First-principles data

RPBE gives CsGdCdSe$_{3}$ (cesium gadolinium cadmium selenide) (Cmcm) a spin moment of Gd of 6.89 μB.